Computed values

YPt2Pd (P4/mmm), neutral Pd interstitial, 32-atom cell, from the pure elements; PET-OMat-S (machine-learned potential); ΔE_f: 2.20 eV
La2Ti13Se12 (P1), close pair; DFT-r2SCAN (remark: doubtful: the cells may differ in a second way, such as a distortion that only some of them made, so their differences needn't come from the stated change); D(E) averaged from about 0.4 eV below to about 0.4 eV above E_F: 0.765 states/eV per atom
monoclinic Mg4SnTe2Se3 (Cm, monoclinic); DFT-PBEsol; formation energy: -0.84 eV per atom
(11-20) trigonal RbK5As2 surface (P3m1, trigonal), 14.4 Å film; mBEEF (remark: doubtful: it includes the strain energy of another functional's geometry); surface energy per unit area: 0.27 J/m^2
tetragonal Ru2RhAl3 (P4/mmm, tetragonal), Au substituting for Rh, 1 in 4; rMS-RPBEl; D(E) averaged from about 0.4 eV below to about 0.4 eV above E_F: 0.499 states/eV per atom
rhombohedral Sc2CoSnO6 (R3, rhombohedral); v2-sregTM; largest on-site spin moment: 2.645 μB
wurtz-stannite Cu2CdSiSe4, Bi substituting for Cd, 1 in 4; DFT-PBEsol; calculated E_gap (HOMO-LUMO): 0.000 eV
rhombohedral Y8C3Se4O (R-3m, rhombohedral), neutral Se interstitial, 32-atom cell, from the pure elements; DFT-PBEsol; ΔE_f: 0.77 eV
Sr2Fe2OSe2F2 (I4/mmm), (100) surface, 4.0 Å film; DFT-r2SCAN; CBM depth below vacuum: 4.08 eV
orthorhombic K2Pd3Te4 (Fmmm, orthorhombic); r²SCAN+SOC; directional harmonic mean hole mass ⟨1/m_h*⟩⁻¹: 0.678 m_e
trigonal Cu2Al3 (P-3m1, trigonal), Mg substituting for Al (11-fold site), 1 in 18; DFT-HSE06; D(E) averaged from about 0.4 eV below to about 0.4 eV above E_F: 0.222 states/eV per atom
(11-20) trigonal Ca2Au2AsSb surface (P3m1, trigonal), 6.8 Å film; DFT-PBEsol; mean nearest-neighbor separation: 2.712 angstrom; slab thickness d between the centres of the outermost atoms: 5.655 angstrom; shortest interatomic distance d_min: 2.463 angstrom
cubic ScAu2Zn (Fm-3m, cubic), Ta substituting for Sc, 1 in 8; SG4; D(E) averaged from about 0.4 eV below to about 0.4 eV above E_F: 0.457 states/eV per atom
hexagonal VAl5 (P6322, hexagonal); DFT-HSE06; D(E) averaged from about 0.4 eV below to about 0.4 eV above E_F: 0.355 states/eV per atom; spin polarization around the Fermi energy: -47.36 %; largest on-site spin moment: 1.334 μB
(10-10) hexagonal MoCo5 surface (P-62m, hexagonal), 7.5 Å film; DFT-PBEsol; calculated E_gap: 0.00 eV
(001) monoclinic Ca2PtAs2 surface (C2/m, monoclinic), 9.6 Å film; DFT (LDA) (remark: doubtful: it includes the strain energy of another functional's geometry); surface energy per unit area: 0.75 J/m^2
Sc2TiZnN (P4/mmm); DFT (LDA); calculated E_gap: 0.00 eV
Mo4C3 (R3m); DFT-HSE06 (remark: doubtful: it includes the strain energy of another functional's geometry); formation energy: 0.04 eV per atom
(11-20) rhombohedral GaAl4AsSb4 surface (R3m, rhombohedral), 6.4 Å film; DFT-r2SCAN; surface energy per unit area: 0.65 J/m^2
(110) tetragonal Zr2NbAg surface (P4/mmm, tetragonal), 7.2 Å film; DFT-HSE06; WF: 4.11 eV
La3Au4Sn2 (C2/m), (010) surface, 9.4 Å film; DFT-HSE06; WF: 3.50 eV
Ba2YbBiO6 (R-3), neutral H interstitial, 30-atom cell, from the pure elements; MS0 (remark: doubtful: it includes the strain energy of another functional's geometry); ΔE_f: 1.02 eV
tetragonal SrHfO3 (I4/mcm), Cu substituting for Hf, 1 in 6; r²SCAN+rVV10 (remark: doubtful: it includes the strain energy of another functional's geometry); substitution energy: 11.31 eV
V5MoMn4 (P4/mmm), (101) surface, 5.6 Å film; DFT-r2SCAN; D(E) averaged from about 0.2 eV below to about 0.2 eV above E_F: 0.876 states/eV per atom
SnZnSSe, Cd substituting for Zn in a sheet, 1 in 9; DFT-PBEsol (remark: doubtful); CBM depth below vacuum: 3.97 eV
rhombohedral In3Ga3Se8 (R-3m, rhombohedral), Cl substituting for Se (next to 2 Ga and 2 In), 1 in 16; optB88-vdW; D(E) averaged from about 0.4 eV below to about 0.4 eV above E_F: 0.305 states/eV per atom
MgSn2O3 (Pmm2), sheet, 2 layers; rVV10 (remark: doubtful); valence band maximum below the vacuum level: 3.77 eV
Sn5S4Se6 (P3m1), Sb substituting for Sn (site 4 of 5), 1 in 15; HSE06+D3(BJ) (remark: doubtful: it includes the strain energy of another functional's geometry); substitution energy: 1.18 eV
(100) orthorhombic TaPt surface (Pmma, orthorhombic), 16.1 Å film; v2-sregTM; D(E) averaged from about 0.2 eV below to about 0.2 eV above E_F: 0.671 states/eV per atom
D019 Fe3Ga (P63/mmc), (10-10) surface, 13.2 Å film; HSEsol; magnetic moment per atom: 2.03 μB/atom
hexagonal Gd3CuSnS7 (P63, hexagonal), neutral S monovacancy (site 1 of 3), 24-atom cell; DFT-PBEsol; maximum host-atom displacement Δr_max: 0.391 angstrom
PdAg4Sn (C2/m), (010) surface, 8.5 Å film; DFT-r2SCAN; D(E) averaged from about 0.2 eV below to about 0.2 eV above E_F: 0.286 states/eV per atom